DFT results

B22P3S4 (P-3m1) | r²SCAN | G: 50 GPa | Young's modulus E: 121 GPa
MgAl2Te4 (Amm2) | r2SCAN+rVV10 | G: 16 GPa | Young's modulus E: 41 GPa
CuPdO3 (P-1) | r2SCAN+U | G: 64 GPa | Young's modulus E: 170 GPa
KTe2O6 (R-3m) | r²SCAN | G: 68.5 GPa | Young's modulus E: 169 GPa
Sn7Sb2Te2 (R-3m) | GGA-PBEsol | G: 22 GPa | Young's modulus E: 57 GPa
Tl2ReTcS4 (P1) | r2SCAN+rVV10 | G: 11 GPa | Young's modulus E: 29 GPa
Sr2TiWO6 (Fm-3m) | r²SCAN | G: 105 GPa | Young's modulus E: 266 GPa
Mn2PdO6 (P-31m) | r2SCAN+U | G: 133 GPa | Young's modulus E: 334 GPa
La2Ir3Al (R-3m) | r²SCAN | G: 51.1 GPa | Young's modulus E: 137 GPa
Y2Al3Ge (R-3m) | r²SCAN | G: 67 GPa | Young's modulus E: 160 GPa
Bi8Sb (P-3m1) | r2SCAN+rVV10 | G: 19 GPa | Young's modulus E: 51 GPa
NaCaNi2H6 (Fm-3m) | GGA-PBEsol | G: 63 GPa | Young's modulus E: 155 GPa
BaCu6O4 (P21/c) | r2SCAN+U | G: 12 GPa | Young's modulus E: 35 GPa
Bi4Se2S (R-3m) | r2SCAN+rVV10 | G: 19 GPa | Young's modulus E: 48 GPa
LiZn3 (Pnma) | r²SCAN | G: 35 GPa | Young's modulus E: 89 GPa
FeNiAl2 (Pmmm) | r²SCAN | G: 78 GPa | Young's modulus E: 198 GPa
Sc6N5 (C2/m) | r²SCAN | G: 137 GPa | Young's modulus E: 325 GPa
Mg4Ti2O3N3 (P-3m1) | r²SCAN | G: 159 GPa | Young's modulus E: 377 GPa
MnCrVO6 (P42nm) | r2SCAN+U | G: 111 GPa | Young's modulus E: 289 GPa
CoTiTa2O8 (C2/m) | r2SCAN+U | G: 103 GPa | Young's modulus E: 266 GPa
Bi2HgO4 (C2/m) | r2SCAN+rVV10 | G: 20 GPa | Young's modulus E: 54 GPa
stannite Cu2HgGeS4 | r²SCAN | G: 29 GPa | Young's modulus E: 77 GPa
LiHfS2 (Fd-3m) | r²SCAN | G: 47 GPa | Young's modulus E: 116 GPa
scandium orthoborate (ScBO3) (R32) | r²SCAN | G: 83 GPa | Young's modulus E: 216 GPa
FeRu3Si4 (R3) | r²SCAN | G: 121 GPa | Young's modulus E: 306 GPa
HfTaSi (P4/nmm) | r²SCAN | G: 65 GPa | Young's modulus E: 174 GPa
TiTaO4 (Cmm2) | r²SCAN | G: 100 GPa | Young's modulus E: 260 GPa
Zr3Nb2 (R-3m) | r²SCAN | G: 24 GPa | Young's modulus E: 66 GPa
alpha-sodium metathioantimonite | r2SCAN+rVV10 | G: 17 GPa | Young's modulus E: 43 GPa
Tm15H4O15F11 (P3m1) | r²SCAN | G: 65 GPa | Young's modulus E: 166 GPa
Ga6GeAs4Se5 (C2) | r2SCAN+rVV10 | G: 29 GPa | Young's modulus E: 71 GPa
cadmium(II) selenide (CdSe) (Pm-3n) | r²SCAN | G: 9 GPa | Young's modulus E: 24 GPa [measured: CdSe (P63mc): shear modulus 15.3 GPa, Young's modulus 42 GPa]